Computed values

crystal; symmetry; system; theory; remark; result; measured
Au2ZnAt4; I-42m; (101) surface, 11.4 Å film; r²SCAN; doubtful: it includes the strain energy of another functional's geometry; γ_surf 0.06 J m-2; -
NiCaGe; P4/nmm, no. 129; -; r²SCAN; -; theoretical energy gap 0.00 eV; -
V4C2PS; P-6m2; (11-20) surface, 4.6 Å film; DFT-LDA; doubtful: it includes the strain energy of another functional's geometry; γ_surf 2.69 J m-2; -
NaClF2; R-3m, no. 166; (10-10) surface, 5.4 Å thick; PET-MAD-S 1.6+D3(BJ) (machine-learned potential); -; γ_surf 0.42 J m-2; -
Zr5C4O; C2/m; Si substituting for C (site 1 of 2), 1 in 12; HSE; -; D(E) averaged from about 0.4 eV below to about 0.4 eV above EF 0.242 states/eV per atom; -
MoWNb2Se8; P-6m2, no. 187; neutral F interstitial (F_i), 36-atom cell, μi = μi(pure element); PET-MAD-S 1.6 (machine-learned potential); doubtful: it includes the strain energy of another functional's geometry; formation energy -0.66 eV; -
Ag2O3; Fdd2; (110) surface, 16.2 Å film; HSE; -; theoretical lowest direct bandgap 0.951 eV; -
GaAu4La2Si3; P-4m2, no. 115; Pb at the Si position (PbSi) (4-fold site), substituted fraction x = 1/12; GGA-PBEsol; -; ΔE_sub 0.81 eV; -
AlV2C MAX phase; P6_3/mmc, no. 194; W at the vanadium position (W_V), substituted fraction x = 1/16; r²SCAN+SOC; doubtful: it includes the strain energy of another functional's geometry; ΔE_sub 0.95 eV; -
OsY4Br4; C2/c, no. 15; Re at the Os position (ReOs), substituted fraction x = 1/4; r²SCAN; -; "a-axis lattice constant 12.65 Å; unit-cell edge length b 12.50 Å; unit-cell parameter c 6.602 Å; average of the 10 shortest interatomic distances from the doping site 2.987 Å; per-atom volume change ΔV/V0 0.232 %"; -
SnTiZr; P4/nmm, no. 129; (0 0 1) surface, 7.7 Å thick; r²SCAN+SOC; -; D(E) averaged from about 0.2 eV below to about 0.2 eV above EF 0.688 states/eV per atom; -
Cd2SeTe; Cm, no. 8; (0 1 0) surface, 4.5 Å thick; GGA-PBEsol; -; conduction band minimum below the vacuum level 3.51 eV; -
ReMoTaSe6; -; Br at the Se position (BrSe) (next to 1 Mo and 2 Re) in a sheet, substituted fraction x = 1/18; r²SCAN+D3(BJ); doubtful; E_vac − E_VBM 4.49 eV; -
Al5Ni3PtCo; P4mm, no. 99; neutral missing Al atom (VAl) (site 5 of 5), 40-atom cell, μi = μi(pure element); GGA-PBEsol; -; formation energy 2.74 eV; -
Fe; P6/mmm, no. 191; (11-20) surface, 7.6 Å thick; PBEsol+DMFT; -; "maximum PM-phase persistent d-shell moment 1.503 μ_B; max. instantaneous d moment 2.277 μ_B; mass enhancement factor 2.768"; -
Ti5As2S; Pbam, no. 55; P at the S position (PS), substituted fraction x = 1/4; BEEF-vdW; -; D(E) averaged from about 0.4 eV below to about 0.4 eV above EF 0.771 states/eV per atom; -
MgLaCu; P-62m; neutral La-on-Cu antisite (9-fold site), 27-atom cell; vdW-DF-cx; -; D(E) averaged from about 0.4 eV below to about 0.4 eV above EF 0.868 states/eV per atom; -
Ni4Cu; C2/m; -; r²SCAN; -; "D(E) averaged from about 0.4 eV below to about 0.4 eV above EF 1.070 states/eV per atom; spin polarization near EF -70.59 %; Voigt–Reuss–Hill shear modulus 91.47 GPa; Young's modulus E in the Hill approximation 238.9 GPa; maximum local spin moment 0.757 μ_B; Poisson's ratio (Voigt–Reuss–Hill average) 0.306"; -
NbO2; Cmcm, no. 63; -; r²SCAN; doubtful: two programs disagree under PBEsol; formation energy per atom -2.62 eV per atom; NbO2 (I41/a): formation enthalpy = -799 kJ/mol, or -2.76 eV/atom (298 K)
Al3Ga2N4P; R3m, no. 160; As at the N position (AsN) (site 3 of 4), substituted fraction x = 1/12; optB88-vdW; -; D(E) averaged from about 0.4 eV below to about 0.4 eV above EF 0.060 states/eV per atom; -
CuRh2Mo; I4/mmm, no. 139; (1 0 0) surface, 5.8 Å thick; r²SCAN; -; "mean nearest-neighbour distance 2.590 Å; film thickness t from the outermost nuclear positions 3.848 Å; shortest interatomic distance d_min 2.565 Å"; -
HgCaGe; P4/nmm, no. 129; -; GGA-PBEsol; -; D(E) averaged from about 0.4 eV below to about 0.4 eV above EF 0.317 states/eV per atom; -
Rh2MoTi3; P4/mmm, no. 123; (1 1 0) surface, 8.8 Å thick; vdW-DF3-opt1; doubtful: it includes the strain energy of another functional's geometry; γ_surf 2.38 J m-2; -
Bi2Sr3O; Cmcm, no. 63; -; GGA-PBEsol; -; "D(E) averaged from about 0.4 eV below to about 0.4 eV above EF 0.195 states/eV per atom; Voigt–Reuss–Hill shear modulus 20.47 GPa; Young's modulus E in the Hill approximation 51.89 GPa; Poisson's ratio (Voigt–Reuss–Hill average) 0.268; isotropic aggregate VP 3.170 km s⁻¹; shear sound speed (polycrystalline) 1.785 km s⁻¹"; -